Simulation summary

HSE06 hybrid DFT run on VPtGa in P63/mmc (remark: not the ground state; doubtful) finished: average volume per atom = 14 Å³ per atom
SevenNet-0 (machine-learned potential) run on Ta₂Nb₄CN₂ in No. 5 (remark: without LO-TO splitting) finished: ω_max(Γ) = 556 cm-1
r2SCAN+rVV10 run on Mn₂Nb₅ in No. 166 finished: average volume per atom = 16 Å³ per atom
SevenNet-0 (machine-learned potential) run on Zr₂CB in No. 51 finished: incompressibility = 181 GPa
vdW-DF3-opt2 run on Ge4RuP4 in P1, -3% biaxial strain in the (001) plane finished: calculated band gap = 1.1 eV
DFT-LDA run on Nb₃B₄ in No. 71, shear strain of +3% between the [010] and [001] directions finished: calculated band gap = 0.0 eV [measured: unstrained Nb3B4 (Immm): band gap 0 eV (metallic, no gap)]
r2SCAN meta-GGA run on Fr₂AgScBr₂Cl₄ in No. 139 (remark: doubtful) finished: CBM effective mass = 0.60 m₀
HISS run on MnSiO₃ in No. 148, +1.6% isotropic strain within the (0001) plane finished: calculated minimum direct band gap = 6.621 eV, largest local spin magnetic moment μ_spin = 4.370 μB, strain energy E_s = 7.801 meV atom⁻¹, mean biaxial stress (tension positive) = 8.214 GPa
PET-MAD-S 1.6 (machine-learned potential) run on TaVCN in No. 164 finished: arithmetic mean of the Voigt and Reuss shear moduli = 188.7 GPa, isotropic Young's modulus in the Voigt–Reuss–Hill (VRH) scheme = 455.5 GPa, elastic constant C11 = 435.1 GPa, elastic constant C12 = 54.72 GPa, elastic constant C13 = 226.2 GPa, elastic constant C33 = 581.7 GPa
r2SCAN meta-GGA run on Pt₄AlGa₃Ge₄ in No. 215, +2% uniaxial deformation along [001], cell otherwise fixed finished: lowest Γ-point phonon frequency excluding acoustic modes (imaginary reported as negative) = 81.15 cm-1
DFT (PBEsol) run on Hf₂C in No. 166 finished: density of states within about 0.2 eV of the Fermi energy = 0.549 states/eV per atom, average electron speed at the Fermi level = 3.910 10⁵ m/s, polarization-averaged intraband plasma energy = 4.133 eV, free-carrier plasma energy in the ab plane = 4.328 eV, Drude plasma energy ħω_p along the c axis = 3.713 eV, ⟨ρλ⟩ (orientational average) = 13.67 10⁻¹⁶ Ω m²
TM run on KCdP in P4/nmm (remark: doubtful) finished: directional harmonic mean hole mass ⟨1/m_h*⟩⁻¹ = 0.545 m₀